compound & system & method & remark & log10(k_f/s⁻¹) at 100 °C starting from the adsorbed pre-reaction complex & log10(k_f/s⁻¹) at 200 °C starting from the adsorbed pre-reaction complex & log10(k_f/s⁻¹) at 300 °C starting from the adsorbed pre-reaction complex & log10(k_f/s⁻¹) at 400 °C starting from the adsorbed pre-reaction complex \\
\hline
α-cristobalite SiO2(101) surface with 4.9 single silanol groups/nm² & reaction La-O-H* + Sn(NMe2)4 → La-O-Sn(NMe2)3* + HNMe2 (next cycle's ligand exchange; following O-H* + LaCp3 → O-La(C5H5)2* + CpH and then O-La(C5H5)2* + H2O → O-La(C5H5)(OH)* + CpH and then O-La(C5H5)(OH)* + H2O → O-La(OH)2* + CpH; the grafted La is bonded to two O and two OH of the surface), 1.63 nm² cell & transition-state theory on rev-vdW-DF2//r2SCAN+rVV10 & r2SCAN+rVV10 missed its lab check on barriers; the products lie above the transition state; the reference surface relaxed to a lower form; the starting fragment isn't quite the equation's & 11.4 & 11.4 & 11.5 & 11.5 \\